First-principles data

Cu(NO<sub>3</sub>)<sub>2</sub>(201) slab [P4<sub>1</sub>2<sub>1</sub>2] by r2SCAN+U+rVV10 (remark: may be polar) → surface energy 0.5 J/m2
RbBiSe<sub>2</sub> [P6<sub>3</sub>/mmc] by r2SCAN+rVV10 → density 5.93 g/cm³, energy above competing phases -40 meV/atom, cohesive energy 3.09 eV/atom
NiCu35Ge4 [Pmm2] by DFT (PBEsol) → formation energy 0.0 eV/atom
Ir6CuBeGa4 [P4mm] by DFT (r2SCAN) → density 15.80 g/cm³, cohesive energy 5.55 eV/atom, states at Fermi level 0.259 per eV per atom
CsSc<sub>3</sub>Pt<sub>2</sub>Sn [I4/mmm] by DFT (r2SCAN) → magnetic moment 0.0 μB/atom
W<sub>5</sub>OsSi<sub>2</sub> [P4mm] by DFT (LDA) → formation energy -0.1 eV/atom
GeSb<sub>2</sub>Te<sub>4</sub> [R3m] by hybrid DFT (HSE06) → calculated band gap 0.4 eV
In7AlP8 [F-43m] by hybrid DFT (HSE06) → formation energy -0.4 eV/atom